crystal & case & theory & remark & NQCC C_Q for ¹⁷O [MHz] & quadrupolar asymmetry \\
\hline
a-InGaZnO$_{4}$ obtained at a quenching rate of 3 K ps⁻¹ & O atom (bonded to 3 Ga at 1.89 to 1.92 Å), defect-free, quenched sample 1 & DFT-r2SCAN & such values missed their lab check; a learned potential made the glass & 5.34 & 0.54 \\